Task: estimate the r2SCAN+rVV10 result for RuCp2 adsorbed on Si(111), with one Cl on each top Si atom (adsorbed without dissociation, 0.87/nm²) (remark: not checked against measurements; the gap nearly closes, so it's sensitive to the cell and method).
Answer: adsorption energy (negative if bound) -0.45 eV

Q: What does r2SCAN+rVV10 give for SiHCl3 adsorbed on bare α-quartz SiO2(0001) with siloxane-bridge termination (adsorbed without dissociation, 0.70/nm²) (remark: not checked against measurements)?
A: The adsorption energy (negative if bound) is -0.32 eV.

Task: estimate the rev-vdW-DF2 result for HI on the Al-terminated (100) surface of RuAl (remark: this method missed its lab check).
Answer: adsorption energy (negative if bound) -0.37 eV

Q: What does RPBE-D3//r2SCAN+rVV10 give for tBuNH2 adsorbed on fluorinated α-Al2O3(0001), with 15.3 bridging F per nm² (adsorbed without dissociation, 0.73/nm²) (remark: not checked against measurements)?
A: The adsorption energy (negative if bound) is -0.33 eV.

Task: estimate the rev-vdW-DF2 result for CH2C(NH2)NH2 adsorbed on the Ni/Si termination of NiSi(111) (remark: this method missed its lab check).
Answer: adsorption energy (negative if bound) -2.22 eV and formation energy (against CH4(g), NH3(g) and H2(g)) 0.98 eV

Task: estimate the RPBE-D3//r2SCAN+rVV10 result for acetic acid adsorbed on bare monoclinic HfO2(001) (adsorbed without dissociation, 0.95/nm²) (remark: the surface is metastable, as it has a lower form; at best metastable, as a reacted form is lower in r2SCAN+rVV10; a bond of the surface opens).
Answer: adsorption energy (negative if bound) -1.90 eV

Task: estimate the rev-vdW-DF2 result for HexSH adsorbed on bare Ru(0001) (adsorbed without dissociation, 0.99/nm²) (remark: the same calculation in r2SCAN+rVV10 missed its lab check; at best metastable, as a reacted form is lower in r2SCAN+rVV10).
Answer: adsorption energy (negative if bound) -2.02 eV

Task: estimate the r2SCAN+rVV10//rev-vdW-DF2 result for CH3CH2OH adsorbed on the Rh(111) surface (remark: the same calculation in rev-vdW-DF2 missed its lab check; the slab's lower magnetic state isn't used).
Answer: adsorption energy (negative if bound) -0.95 eV and formation energy (against CH4(g), H2O(g) and H2(g)) 0.89 eV

Q: What does RPBE//rev-vdW-DF2 give for CH3CCH on the Si-terminated (021) facet of TiSi2 in the C49 structure (axis convention a < c < b) (remark: the same calculation in rev-vdW-DF2 missed its lab check)?
A: The adsorption energy (negative if bound) is -1.40 eV and the formation energy (against CH4(g) and H2(g)) is 3.56 eV.

Task: estimate the r2SCAN+rVV10 result for TiBr4/TiN(100), clean surface (adsorbed without dissociation, 0.86/nm²) (remark: this method missed its lab check).
Answer: adsorption energy (negative if bound) -4.34 eV

Task: estimate the rev-vdW-DF2//r2SCAN+rVV10 result for Zr(NEtMe)4 adsorbed on β-Si3N4(0001) with 6.0 NH2 and 6.0 NH per nm² (adsorbed without dissociation, 0.67/nm²) (remark: not checked against measurements).
Answer: adsorption energy (negative if bound) -0.80 eV

Q: What does rev-vdW-DF2//r2SCAN+rVV10 give for SiMe4 adsorbed on bare rutile TiO2(110) (coverage 0.87 per nm², intact) (remark: not checked against measurements; depends on the slab's thickness)?
A: The adsorption energy (negative if bound) is -0.65 eV.

Task: estimate the HSE06-D3//r2SCAN+rVV10 result for atomic Cl adsorbed on hydroxylated bixbyite In2O3(111), with 3.4 bridging OH per nm² (adsorbate density 0.56 nm^-2) (remark: not checked against measurements; the program warned about an electronic state; a self-trapped state could be lower; the gap nearly closes, so it's sensitive to the cell and method).
Answer: adsorption energy (negative if bound) -0.85 eV and adsorption energy (against half a free Cl2 molecule) 0.46 eV

Q: What does optB88-vdW//rev-vdW-DF2 give for BH3 adsorbed on the Mo(321) surface (remark: the same calculation in rev-vdW-DF2 missed its lab check)?
A: The adsorption energy (negative if bound) is -2.64 eV.